First-principles data

When the (001) facet of cubic cobalt diselenide [Fd-3m] (7.2 Å film) is calculated with HSE06 hybrid DFT, the calculated Eg is 0.00 eV. Experimentally, bulk CoSe2 (phase not stated) has a band gap of 0 eV (a metal, no gap).